First-principles data

1. Cs2F6Sb in Fm-3m, #225: r²SCAN ΔE_f -2.7 eV/atom
2. NbSc6Zr in Pmm2, #25: SOGGA11 (remark: doubtful: it includes the strain energy of another functional's geometry) ΔE_f 0.1 eV/atom
3. Al6Co5Ni in Cmmm, #65: PET-OMat-S (machine-learned potential) ΔE_f -0.6 eV/atom
4. Mg3Te7Zn4 in Cm, #8: r2SCAN+SOC (remark: doubtful: it includes the strain energy of another functional's geometry) ΔE_f -0.8 eV/atom
5. Br2P in P-1, #2: PET-OMAD-S+D3(BJ) (machine-learned potential) ΔE_f -0.5 eV/atom
6. Ga2In2STe5 in Cm, #8: PBEsol ΔE_f -0.3 eV/atom
7. BiGaS2 in C2/c, #15: MACE-MPA-0 (machine-learned potential) ΔE_f -0.4 eV/atom
8. Mg2O4Sn in Cmc21, #36: LDA (remark: doubtful: it includes the strain energy of another functional's geometry) ΔE_f -2.6 eV/atom
9. SrO3 in P-421m: r²SCAN ΔE_f -1.5 eV/atom
10. HgIn4Te3 in P2/c, #13: HSE06 (remark: doubtful: it includes the strain energy of another functional's geometry) ΔE_f -0.3 eV/atom
11. Sr2SH2 in P-3m1: HSE06 ΔE_f -1.3 eV/atom
12. PdTeO3 in P21/m: LDA (remark: doubtful: it includes the strain energy of another functional's geometry) ΔE_f -1.0 eV/atom
13. BiMgSSe in R3m, #160: mBEEF ΔE_f -0.6 eV/atom
14. Al3CoCu3 in R3m, #160: r²SCAN ΔE_f -0.1 eV/atom
15. AlFe2Rh2Ti2Zn in P-4m2, #115: AM05 (remark: doubtful: it includes the strain energy of another functional's geometry) ΔE_f -0.6 eV/atom
16. In2Ir3Sc2 in R3m, #160: MACE-MPA-0 (machine-learned potential) ΔE_f -0.6 eV/atom